{"compound": "gas-phase ion-pair formation e⁻ + In(MeCp)Me → In(MeCp)⁺ + CH3⁻ + e⁻", "method": "PBE0-D3(BJ)//ωB97X-D3(BJ)", "remark": "not checked against measurements; a structure keeps a stray imaginary mode", "thermochemical threshold E_th(0 K) [eV]": 7.74}
{"compound": "gas-phase ion-pair formation e⁻ + IrCp(CO)(NCMe) → IrCp(NCMe)⁻ + CO⁺ + e⁻", "system": "NCMe: acetonitrile", "method": "B2GP-PLYP-D3(BJ)//ωB97X-D3(BJ)", "remark": "not checked against measurements; spin-contaminated", "thermochemical threshold E_th(0 K) [eV]": 16.36}